| Crystal | Case | Functional | Remark | Stable charge across the gap of GaN [e] |
|---|---|---|---|---|
| silicon dangling bond bonded to three N with As substituted for the silicon atom, near the interface of Si₃N₄ on the polar faces of GaN | 1.0 Å into amorphous Si₃N₄ from interface 2 (N face, (0001̄), of GaN) | r²SCAN | one site in one model; shallow levels aren't counted | 0.00 |